DFT results

Ta2W3MoN6 [P3m1, #156]
functional: r²SCAN
unit cell dimension a: 3.000 angstrom
lattice parameter c: 18.70 angstrom

rhombohedral beta-CuCNS, Te on the Cu site, site fraction 1/8
functional: r²SCAN
mean dopant–nearest-neighbour distance: 2.090 angstrom
change in cell volume per atom: 3.704 %

MnBiS2Br [C2/m], (100) surface, 18.7 Å film
functional: DFT-LDA
remark: not the ground state
maximum atom-resolved spin moment: 4.545 μB

SrGeN2 [P21/c, #14]
functional: r²SCAN
ΔEf: -0.7 eV/atom

Sr3RhN3 [P63/m, #176]
functional: GGA-PBEsol
volume per atom: 19 Å³ per atom

YRhSb [F-43m], Sc substituting for Y, 1 in 8
functional: r²SCAN
energy of substitution: 0.1 eV

SrI2 (strontium iodide) [Pbca, #61]
functional: PBEsol+D3(BJ)
calculated direct band gap: 4.001 eV

TiNb2Ru3 [P-3m1], (11-20) surface, 4.4 Å film
functional: AM05
workfunction: 4.0 eV

Hf3Zn2 [P4/mmm], (101) surface, 9.5 Å film
functional: HSE
calculated Eg: 0.0 eV

ZrTiSi [P31m, #157], Ga on the Si site (next to 6 Ti and 3 Zr), site fraction 1/9
functional: GGA-PBEsol
electronic density of states near the Fermi level (within about 0.4 eV): 0.865 states/eV per atom

HfZrTaTe2Se4 [Cm, #8]
functional: r2SCAN+rVV10
volume per atom: 26 Å³ per atom

ZrRuCoGa [F-43m, #216]
functional: r²SCAN
electronic density of states near the Fermi level (within about 0.4 eV): 0.205 states/eV per atom

Zr10Ga3Bi3 [P-62m, #189]
functional: GGA-PBEsol
bulk modulus B: 114 GPa

Sc2FeAl4Si2 [I4/mmm], neutral Ar interstitial, 36-atom cell, from the pure elements
functional: DFT-LDA
remark: doubtful: it includes the strain energy of another functional's geometry
formation energy: 5.3 eV

Al4B2As3Sb3 [Cm, #8], Se on the As site (next to 1 B), 16.7% Se doping
functional: r²SCAN
unit cell dimension a: 17.26 angstrom
b-axis length: 3.994 angstrom
lattice parameter c: 8.037 angstrom
mean dopant–nearest-neighbour distance: 2.266 angstrom
change in cell volume per atom: 0.339 %

Mn3Pd7 (1 0 0) surface [C2/m, #12], 13.6 Å thin film
functional: MACE-MPA-0 (machine-learned potential)
remark: not the ground state
E_surf: 1.5 J m-2

CaYPt2 [P4/mmm, #123]
functional: WC
electronic density of states near the Fermi level (within about 0.2 eV): 0.421 states/eV per atom
mean Fermi velocity ⟨vF⟩: 7.515 10⁵ m/s

Hf3S5Te [P3m1, #156], Cl on the S site (site 3 of 5), site fraction 1/20
functional: r2SCAN+D3(BJ)
electronic density of states near the Fermi level (within about 0.4 eV): 0.258 states/eV per atom

Y5RuCu4 [P4/mmm, #123]
functional: r²SCAN
electronic density of states near the Fermi level (within about 0.2 eV): 0.604 states/eV per atom

Co3Ni4Al7 [Pm, #6], neutral interstitial C atom, relative to the pure elements, supercell of 28 atoms
functional: HSE
remark: doubtful: it includes the strain energy of another functional's geometry
formation energy: 3.1 eV

La8AsTe4S3 [R-3m, #166], neutral La vacancy (next to 1 As, 2 S and 3 Te), 32 atoms/cell
functional: r2SCAN+SOC
electronic density of states near the Fermi level (within about 0.4 eV): 0.446 states/eV per atom

MgLaNi2P2 [P-3m1, #164]
functional: GGA-PBEsol
volume per atom: 16 Å³ per atom

YRh4Ga2Al [R-3m, #166], neutral Y vacancy, relative to the pure elements, supercell of 32 atoms
functional: r²SCAN
formation energy: 3.0 eV

Mg14InSn [P4/mmm, #123], neutral Mg vacancy (site 3 of 5), 32 atoms/cell
functional: GGA-PBEsol
electronic density of states near the Fermi level (within about 0.4 eV): 0.416 states/eV per atom